The point defect $\mathrm{Te_{Sb}}$ in RbGaSbH (P3m1) (substitution level 1/9) was studied in HSE06 (remark: doubtful: it includes the strain energy of another functional's geometry), where its ΔE$_{sub}$ equals 0.35 eV.
The point defect $\mathrm{Mg_{Nb}}$ in Ba$_{3}$SrNb$_{2}$O$_{9}$ (P$\bar{3}$m1) (substitution level 1/4) was studied in r²SCAN (remark: doubtful: two programs disagree under PBEsol), where its ΔE$_{sub}$ equals 8.23 eV.